Calculated properties

We ran r²SCAN on monoclinic Ag2In2Se3S (No. 5) and found that its G-modulus is 14 GPa and its E-modulus is 38 GPa.

When rhombohedral Y3MoO6 (No. 148) is calculated with r2SCAN+U, the K0 is 159 GPa.

We ran r²SCAN on Fe2P-type Pt2Ge (P-62m) and found that its G-modulus is 36 GPa and its E-modulus is 101 GPa.

When a neutral Se monovacancy (VSe) in stannite copper cadmium tin selenide is calculated with r²SCAN, the ΔM_tot per vacancy is 0.00 μ_B.

We ran r2SCAN+rVV10 on rhombohedral PdZrF6 (No. 148) and found that its formation energy is -3.03 eV atom⁻¹.

When Ta2V3Si3 (I4cm) is calculated with r²SCAN, the net spin moment is 0.00 μB/atom.

When Ti4N3 (R-3m) is calculated with OFR2, the formation energy is -1.75 eV atom⁻¹.

We ran r2SCAN+rVV10 on the (221) surface of ReO2F3 (Cmce) and found that its surface energy is 0.12 J/m^2.

When interstitial O in In8SbAs7 (F-43m) is calculated with the study of a defect (r2SCAN+rVV10, against HSE06's band edges), the defect formation enthalpy at mid-gap EF under the growth conditions most favourable to the defect is 2.03 eV and the ΔEf of the interstitial (EF at mid-gap, μ of the pure element) is -0.89 eV.

When cubic SrCu7O12 (No. 204) is calculated with r²SCAN, the crystal density is 6.29 g/cm3, the decomposition energy (negative if stable) is 58 meV atom⁻¹, the E_coh is 4.00 eV atom⁻¹ and the density of states at the Fermi energy is 0.40 per eV per atom.

When a substitutional K impurity at the Ba site (KBa) in orthorhombic Ba4GeSiS8 (No. 26) is calculated with the study of a defect (r2SCAN+rVV10, along one configuration coordinate), the HR factor of the defect is 20.9.

We ran r2SCAN+U+rVV10 on the (311) surface of TiV2O4 (Fd-3m) (remark: may be polar) and found that its surface energy is 1.83 J/m^2.

We ran band alignment in G0W0 (on r2SCAN's bands) on the (100) face of tetragonal Sr3TiO5 (No. 140) (remark: the crystal distorts in a learned potential) and found that its ionization energy (G0W0) is 3.17 eV and its depth of the G0W0 quasiparticle conduction band edge below the vacuum level is -2.29 eV.

When a neutral O monovacancy (VO) in orthorhombic CaAgAsO4 (No. 62) is calculated with r²SCAN, the ΔM_tot per vacancy is 0.00 μ_B.

We ran r²SCAN on the (20-1) face of monoclinic Pd5Se (No. 12) and found that its surface energy is 1.02 J/m^2.

We ran DD-RSH-CAM with spin-orbit coupling on wurtzite ZnO (P63mc) and found that its offset of the lowest direct gap above the band gap calculated with DD-RSH-CAM is 0.00 eV.